According to RPBE at r2SCAN's lattice, C on Si's site next to C on Si's site in 4H-SiC [P63mc] (4H polytype, charge +2, C1 symmetry, local vibrational mode: the highest of 4 found about its light atoms, mainly a stretch of C-C) (remark: the structure may be metastable in r2SCAN; the structure changed as it relaxed; further local modes may be missing) has a mode frequency (harmonic) of 1043 cm^-1. At the ωB97M-V//ωB97X-D3(BJ) level, gaseous MnS2 (name: manganese disulfide) (remark: spin-contaminated) shows a S 3p character of the orbital vacated on vertical ionization of 95 % and a root-mean-square orbital radius r_rms of the electron removed by vertical ionization of 2.4 Å. According to r2SCAN, C bound to the Ir vacancy in orthorhombic iridium monosilicide [Pnma] (C coordination: 3 Si + 1 Ir, vacancy E_f included, C ref.: CH4 with H2 evolved, Ir ref.: pure element) (remark: not checked against measurements) has a solution energy without ZPE correction of 5.20 eV and a heat of solution with zero-point correction of 4.65 eV. According to r2SCAN, a Ga atom (bonded to 4 O at 1.79 to 1.88 Å) in amorphous InGaZnO4 (defect-free, quenched sample 5) (remark: such values missed their lab check; a learned potential made the glass) has a ⁷¹Ga C_Q of 19.0 MHz and an electric field gradient asymmetry parameter of 0.33.